hexagonal La2O3 in P-3m1, Al on La's site next to N on O's site, charge +2, at a 4-fold site of O, C1 symmetry | PBEsol at r²SCAN's lattice | N-O bond distance at the defect site 1.371 Å | average distance between the defect Al atom and 3 neighboring O atoms 1.800 Å